First-principles data

| Compound | Space group | Functional | Remark | Result |
|---|---|---|---|---|
| ordered SrMgSe0.5S1.5 | Pmm2 | optB88-vdW | - | directional harmonic mean hole mass ⟨1/mh*⟩⁻¹ 0.579 m_e |
| ordered Ba0.5Sr0.5CdF4 | Cm | r2SCAN+D3(BJ) | doubtful | directional harmonic mean hole mass ⟨1/mh*⟩⁻¹ 2.870 m_e |
| Ga2Al3P3As2 | Imm2 | PBEsol | - | directional harmonic mean hole mass ⟨1/mh*⟩⁻¹ 0.284 m_e; shear modulus (VRH average) 45.31 GPa; E_Hill 114.3 GPa; Poisson's ratio (Hill) 0.261; calculated Vickers hardness (empirical relation) 6.842 GPa |
| GaAlB3N5 | R3m | mBJ | - | directional harmonic mean hole mass ⟨1/mh*⟩⁻¹ 1.034 m_e |
| PbCaF4 | P4/mmm | GLLB-SC | doubtful | directional harmonic mean hole mass ⟨1/mh*⟩⁻¹ 2.595 m_e |
| BeCdHgTe3 | P3m1 | rMGGAC | - | directional harmonic mean hole mass ⟨1/mh*⟩⁻¹ 0.316 m_e |
| Na6S2Se | I4/mmm | r2SCAN | doubtful | directional harmonic mean hole mass ⟨1/mh*⟩⁻¹ 1.846 m_e |
| CsZnAs | P-6m2 | PBEsol | - | directional harmonic mean hole mass ⟨1/mh*⟩⁻¹ 0.153 m_e; shear modulus (VRH average) 21.62 GPa; E_Hill 53.30 GPa; C11 86.31 GPa; C12 27.80 GPa |
| Ag2Cu2TiS4 | I-42m | PBEsol | - | directional harmonic mean hole mass ⟨1/mh*⟩⁻¹ 1.037 m_e; shear modulus (VRH average) 26.89 GPa; E_Hill 71.89 GPa; C11 114.2 GPa; C12 46.59 GPa |
| ScGa2AlN4 | Pmm2 | TASK | doubtful | directional harmonic mean hole mass ⟨1/mh*⟩⁻¹ 1.279 m_e |
| Pb2AlNbO6 | P4/mmm | r2SCAN | - | directional harmonic mean hole mass ⟨1/mh*⟩⁻¹ 0.484 m_e |
| ordered Ta0.5Nb0.5OBr2I | Cm | PBEsol | - | directional harmonic mean hole mass ⟨1/mh*⟩⁻¹ 1.412 m_e |